Computed values

Task: estimate the transition-state theory on r²SCAN+rVV10 result for WOCl4 adsorbed on pristine W(110) (10 Pa gas pressure, 1.13 nm² cell) (remark: the adsorbed molecule has a nearly broken bond).
Answer: log10 θ_mol,eq (fractional, non-reactive) at 250 °C 0.0

Task: estimate the r²SCAN+rVV10 result for antiparallel bilayer HfS2 with AbC AcB stacking (-4% in-plane biaxial strain, sites labeled bottom to top, uppercase for anions and lowercase for cations) (remark: not checked against measurements).
Answer: E_VBM(Γ) − E_vac (top side) -6.279 eV, wavefunction weight on layer 1 from the bottom at the valence band edge Ev 83 %, wavefunction weight on layer 2 from the bottom at the valence band edge Ev 17 %, conduction band edge at M with respect to the vacuum level above the slab -5.324 eV, contribution of layer 1 from the bottom to the conduction band minimum 1 % and contribution of layer 2 from the bottom to the conduction band minimum 99 %

Q: What does HSE06 on r²SCAN geometries give for an In atom (bonded to 6 O; 3.23 Å from the defect) at interstitial H (charge -1; as H on metal; nearest metals In at 1.8 Å, Zn at 2.3 Å, Zn at 2.7 Å, Zn at 2.9 Å and Zn at 3.0 Å) in amorphous indium-zinc oxide (1:1 In:Zn) (remark: such values missed their lab check, which had only other elements; a learned potential made the glass; usually not the lowest form at this charge; includes a lasting rearrangement of the glass)?
A: The C_Q (e²qQ/h) of ¹¹⁵In is 246 MHz.

Task: estimate the r²SCAN+rVV10 result for the 180° polarization domain wall on (10-10) in wurtzite-structure InN (zigzag 180° wall with IDB* atomic structure, +4% biaxial strain ⊥ Ps) (remark: not checked against measurements; one structure has almost no gap; small changes of the gap are unreliable).
Answer: calculated energy gap (of a single domain, on the supercell's k-mesh) 0.13 eV, calculated energy gap (with the walls, on the supercell's k-mesh) 0.05 eV, ΔE_VBM relative to a single domain 0.05 eV and ΔEc relative to a single domain -0.03 eV

Q: What does RPBE give for Ge_Co at a basal <a>-type edge dislocation in Co (P6_3/mmc) (b = 1/3⟨11-20⟩, line direction ⟨1-100⟩, slip plane (0001), one defect per 8.7 Å of dislocation line)?
A: The nearest-neighbor distance of Ge in the bulk is 2.54 Å, the Löwdin atomic charge on Ge (bulk) is -0.82 e and the m_Hirshfeld(Ge) in the bulk is 0.10 μB.

Task: estimate the RPBE result for Al–vacancy pair on the Cu sublattice in CuAl2 (I4/mcm) (remark: not checked against measurements).
Answer: Eb (positive = bound) for Cu vacancy and Al on Cu's site 0.05 eV

Q: What does DD-PBE0 + transition-state theory with r²SCAN prefactors give for oxygen vacancy in 2:1:1 amorphous In-Ga-Zn oxide (In:Ga:Zn cation ratio) (independent structural model 3 with 171 atoms) (remark: a learned potential made the glass; not checked against measurements)?
A: The log D (base 10, D in cm²/s) at 100 °C with EF pinned at the CBM and trapping in the 0 charge state is -18.8, the log D (base 10, D in cm²/s) at 200 °C with EF pinned at the CBM and trapping in the 0 charge state is -14.9, the log D (base 10, D in cm²/s) at 300 °C with EF pinned at the CBM and trapping in the 0 charge state is -12.4 and the log D (base 10, D in cm²/s) at 400 °C with EF pinned at the CBM and trapping in the 0 charge state is -10.6.

Q: What does transition-state theory on r²SCAN+rVV10 give for the reaction O-H* + RuO4 → O-RuO3(OH)* at a full inhibitor layer of pivalic acid (bound by tBuCOOH + OH* → C5H9O2* + H2O; 2.8 per nm²), less one molecule per cell, on amorphous SiO2 with 4.1 OH/nm² (10 Pa gas pressure, 1.45 nm² cell) (remark: not checked against measurements; one patch of a glass that a learned potential made; the slab has a lower form; with estimated vibrations)?
A: The log10 A (s⁻¹), reaction from the adsorbed state, 250 °C is 11.2 and the log10(k/s⁻¹) from the adsorbed state at 250 °C is -0.2.